## ScHfCoSi2 (C2/m, monoclinic)
r2SCAN results
remark: metallic, and in good metals electrons carry most of the heat
ratio of bulk to shear moduli (K/G): 1.48
longitudinal speed of sound: 6.27 km/s
shear-wave speed c_s: 3.74 km/s
average acoustic velocity: 4.14 km/s
θ_D: 493 K
minimal lattice thermal conductivity (k_min): 1.2 W/(m K)

## HfAuIn (I4/mmm)
HSE06 results
calculated VBM–CBM gap: 0.0 eV

## Mn6OF11 (C2, monoclinic)
r²SCAN+U results
stiffness coefficient c46: 12.2 GPa

## Sr3LaFe2O8 (Amm2, orthorhombic)
r²SCAN+U results
first-neighbor distance r(Fe–O): 1.88 angstrom
first-neighbor distance r(La–O): 2.31 angstrom
first-neighbor distance r(Sr–O): 2.43 angstrom

## Bi2AsS (R-3m)
r²SCAN+rVV10 results
cell volume per atom: 26 Å^3/atom

## TbMg2 (P63/mmc)
r2SCAN results
width of the hyperbolic region: 0.00 eV
mean imaginary dielectric constant ε₂ due to interband transitions at wavelengths of 800 to 2500 nm: 42

## Bi2GaSe4Cl (C2/m, monoclinic)
r²SCAN+rVV10 results
electron mass parallel to the b-axis: 0.18 m₀
electron m* at 13° relative to [101]: 0.33 m₀
electron m* at 7° relative to [10−1]: 0.41 m₀

## MgPdPtZn (F-43m, cubic)
r2SCAN results
R at λ = 450 nm: 53 %
R at λ = 550 nm: 58 %
R at λ = 633 nm: 64 %
R at λ = 650 nm: 65 %